Calculated properties

Compound & Space group & Method & Result \\
\hline
FeTiF6 & Immm & hybrid DFT (HSE06) & calculated direct band gap 2.16 eV \\
orthorhombic La4NiAg3 & #25 & DFT (r2SCAN) & La 5d contribution to N(EF) in states per eV per La atom 1.20; La 4f contribution to N(EF) in states per eV per La atom 0.11; Ni 3d contribution to N(EF) in states per eV per Ni atom 0.31; Ag 4d contribution to N(EF) in states per eV per Ag atom 0.054 \\
orthorhombic Pd8AgBi2 & #71 & DFT (r2SCAN) & number of 6p electrons per bismuth atom in filled states 3.0; centroid of the occupied Bi 6p PDOS (EF = 0) -4.10 eV \\
trigonal CsKNaBi & #164 & r2SCAN+rVV10 & NN Na–Bi separation 3.33 Å; NN K–Bi separation 3.70 Å; NN Cs–K separation 3.88 Å \\